Ti diffusing along the (10-13)[1-210] STGB of hcp Ru / RPBE (remark: the same calculation in r2SCAN missed its lab check) / energy change on segregation from the lowest-energy site in bulk Ru (negative if energetically favourable) -0.41 eV
180° domain wall on the (010) plane of Pca2_1 Zr0.964Si0.036O2, tetragonal distortion pattern reversed across the wall, polar layers aligned, Pbca-like at the wall, single random configuration of 168 sites / LDA on r2SCAN+rVV10 geometries (remark: not checked against measurements; a lower form on the path isn't counted) / domain wall energy -10 mJ/m²
amorphous InGaZnO4, reaction Ga-O + CH3OH → Ga-OCH3 + H-O of one molecule with one Ga-O bond, at one 1.91 Å bond picked for a low transition state, with the attacked Ga bonded to 5 O, and the leaving O to 2 Ga and 1 In at angles of 104° and 105° to the bond / rev-vdW-DF2 on r2SCAN+rVV10 geometries (remark: barely checked against measurements; a learned potential made the glass; other bonds change too; probably about 0.2 eV too low, to judge by coupled cluster on molecules; the search is unsure in glasses with a metal; includes the molecule's move from another atom, where it may react more easily) / barrier height from the molecule's lowest-energy configuration adjacent to the bond 0.15 eV
amorphous oxide of In and Ga in the atomic ratio 2:1, O atom (bonded to 2 In and 1 Ga at 1.84 to 2.10 Å), quenched, defect-free, sample ID 4 / LAK on r2SCAN geometries (remark: such values missed their lab check; a learned potential made the glass) / ¹⁷O QCC (C_Q) 5.63 MHz
amorphous In-Ga-Zn-O (In:Ga:Zn = 10:1:1), O atom (of a hydroxyl; neighbours In at 2.14 Å (which has 5 O), In at 2.20 Å (6 O); H at 0.977 Å; 0.98 Å from the defect) at interstitial H (charge +1; as a hydroxyl; nearest metals In at 2.6 Å, Ga at 2.7 Å, In at 2.7 Å, In at 3.3 Å and In at 3.4 Å) / LAK ΔSCF on r2SCAN geometries (remark: a learned potential made the glass; includes a lasting rearrangement of the glass; without the cell's charged background, about 0.2 eV higher per unit of positive charge) / O 1s chemical shift in binding energy, referenced to the average of all O sites in the defect-free film 1.68 eV
Al(CH3)2* + CuI* -> Al(CH3)2I* + Cu* on Al/Cu-terminated η2 CuAl (001) (lattice parameters b < c < a) / RPBE//rev-vdW-DF2 / E_a relative to separately adsorbed reactants 0.74 eV
HfO2/SiO2/Si(001), Si dangling bond (backed by two Si and one O) with P in place of the Si (charge 0; 0.4 Å into the Si from the Si/SiO2 interface at the channel's lower face; nearest its centre are P at 0.0 Å, O at 1.6 Å and Si at 2.3 Å) in a stack / PBEsol on HSE06 geometries (remark: atoms' shifts narrowly missed their lab check; one small model of the interface) / initial-state O 1s binding energy shift due to the defect, for a single atom 1.6 Å from the defect centre 0.41 eV / defect-induced initial-state Si 2p binding-energy shift averaged over 2 atoms 2.3 Å from the defect center 0.28 eV / initial-state Si 2p binding energy shift due to the defect, for a single atom 3.2 Å from the defect centre 0.11 eV / defect-induced initial-state Si 2p binding-energy shift averaged over 2 atoms 3.8 Å from the defect center -0.01 eV / mean defect-induced chemical shift of the silicon 2p binding energy (initial state, 2 atoms, lower-valued of 2 environments at 3.9 Å from the defect centre) 0.00 eV / initial-state Si 2p BE shift due to the defect for the atom with the higher of 2 distinct values 3.9 Å from its center 0.04 eV
a shorted capacitor of polar (Pca21) Hf0.5Zr0.5O2 (001) between RuAl(110) electrodes, 10 cation planes thick, ordered alloy, CsCl-type RuAl strained to fit the film, abrupt single-domain model, polarization counted from cubic fluorite / spin-polarized r2SCAN+rVV10 on geometries relaxed without spin (remark: the same calculation in HSE06 missed its lab check) / φ_Bn at the interface where P points from the electrode into the film 1.64 eV / Schottky barrier for electrons Φ_Bn (P toward the contact) 1.68 eV / hole barrier height for polarization directed away from the interface 2.97 eV / Schottky barrier for holes Φ_Bp (P toward the contact) 2.92 eV
bimolecular gas-phase addition step H2S + WOCl4 → W(OH)(SH)Cl4 / transition-state theory with Eckart tunneling on PW6B95-D3(BJ)//ωB97X-D3(BJ) (remark: not checked against measurements; may be far slower at low pressure) / log10 rate constant (cm3 molecule-1 s-1, 100 °C, high-P limit) -27.8 / log10 rate constant (cm3 molecule-1 s-1, 200 °C, high-P limit) -24.9 / log10 rate constant (cm3 molecule-1 s-1, 300 °C, high-P limit) -22.9 / log10 rate constant (cm3 molecule-1 s-1, 400 °C, high-P limit) -21.4
alpha-aluminum(III) oxide [R-3c], Pd replacing Al, spin-1/2 center with charge 0 and roughly C1 symmetry / DD-PBE0 on HSE06 geometries / net unpaired spin on all aluminum atoms combined 0.00 electrons / net unpaired spin on all oxygen atoms combined 0.36 electrons / net unpaired spin on all palladium atoms combined 0.64 electrons
F on O's site in amorphous In-Ga-Zn oxide (In:Ga:Zn = 4:1:1), at an O site originally bonded to In at 2.08 Å, In at 2.12 Å, In at 2.13 Å / HSE06 hybrid DFT (remark: a learned potential made the glass; not checked against measurements; one site in one model; includes a lasting rearrangement of the glass) / Fermi level, counted upwards from the conduction band minimum, at which the ion takes two electrons and parts into a neutral O vacancy and a distant ion (charge +1) 0.81 eV
hexagonal lanthanum sesquioxide [P-3m1], complex formed by N replacing O and Si replacing La, charge +1, spin 1/2, on the O site with 6 La at a mean 2.73 Å, about Cs symmetry, nucleus: La with 6 O at 2.35 to 2.88 Å and 1 N at 2.75 Å, 2.75 Å from the atom with the most spin, mean of 2 alike / DD-PBE0 on HSE06 geometries (remark: this charge is never the stable one) / spin density integrated over the atom's Voronoi cell -0.003 electrons
NF3 at the mono-Cl-terminated Si(111) surface, one Cl per topmost Si, molecular adsorption, coverage 0.87 nm⁻² / r2SCAN+rVV10 (remark: not checked against measurements) / adsorption energy (negative if bound) -0.15 eV
clean InP(110) slab, reaction In(CH3)3(g) → In(CH3)2* + CH3* (dissociative adsorption; In(CH3)2 goes to the P atom and CH3 to the In atom) at two bonded surface atoms (bare In and bare P), lateral cell size 1.47 nm² / HSE06-D3(BJ)//r2SCAN+rVV10 (remark: its k-points omit Γ, so the gap may be too wide) / calculated thin-slab band gap including surface states before the reaction 2.37 eV / slab HOMO energy vs. vacuum before reaction -5.83 eV / energy of the slab's lowest unoccupied state relative to the vacuum level before reaction -3.46 eV
amorphous In-Ga-Zn-O (In:Ga:Zn = 1:1:2), Ga atom (bonded to 4 O; 3.43 Å from the defect) at an O vacancy (charge +2; the missing O was bonded to 4 In; nearest metals In at 2.3 Å, In at 2.4 Å, In at 2.4 Å, Zn at 2.8 Å and In at 3.3 Å) / LAK on r2SCAN geometries (remark: such values missed their lab check; a learned potential made the glass; includes a lasting rearrangement of the glass; the sign means little, as η is near 1) / ⁷¹Ga quadrupole coupling C_Q (eQV_zz/h) -21.7 MHz
polar orthorhombic (Pca21) HfO2 with Y on 3.12% of the cation sites and H on 1.56% of the anion sites, stress-free, one quasi-random Hf31YO63H cell, uniform polarization reversal with oxygen crossing the cation planes, through Pbcm / DFT-LDA (remark: not checked against measurements) / barrier height for polarization switching 162.7 meV per formula unit / ΔE(reversed − initial), same dopant site occupancy -0.1 meV per formula unit / ½ΔP on switching, c-axis component 66.9 μC/cm²